## amorphous Si92B8 oxynitride with 61% N
r2SCAN with HSE06's shift results
remark: a learned potential made the glass
calculated Tauc gap: 4.974 eV
refractive index at 633 nm: 1.850

## amorphous aluminum silicon oxide (Al0.53Si0.47O1.735)
r2SCAN with HSE06's shift results
remark: a learned potential made the glass
calculated Tauc gap: 6.347 eV
refractive index at 633 nm: 1.576

## amorphous tantalum germanium barium oxide (Ta0.67Ge0.24Ba0.09O2.245)
r2SCAN with HSE06's shift results
remark: a learned potential made the glass
calculated Tauc gap: 4.910 eV
refractive index at 633 nm: 1.988

## amorphous S-Se-Ge-Te (28 at.% Se, 27 at.% Ge and 15 at.% Te, balance S)
r2SCAN with HSE06's shift results
remark: a learned potential made the glass; this method failed a lab check: Tauc gap, between like materials
calculated Tauc gap: 1.652 eV

## amorphous aluminum yttrium hafnium oxide (Al0.59Y0.28Hf0.13O1.565)
r2SCAN with HSE06's shift results
remark: a learned potential made the glass
calculated Tauc gap: 5.895 eV
refractive index at 633 nm: 1.824

## amorphous Al-Si-O (cation ratio Al:Si = 82:18)
r2SCAN with HSE06's shift results
remark: a learned potential made the glass
calculated Tauc gap: 5.824 eV
refractive index at 633 nm: 1.641

## amorphous Sb-Te-Ge-Se (20 at.% Te, 18 at.% Ge and 10 at.% Se, balance Sb)
r2SCAN with HSE06's shift results
remark: a learned potential made the glass; this method failed a lab check: Tauc gap, between like materials
calculated Tauc gap: 0.401 eV

## amorphous SiAlBON (21.7 at.% Si, 9.5 at.% Al, 8.3 at.% B, 41.8 at.% O and 18.8 at.% N)
r2SCAN with HSE06's shift results
remark: a learned potential made the glass
calculated Tauc gap: 5.464 eV
refractive index at 633 nm: 1.664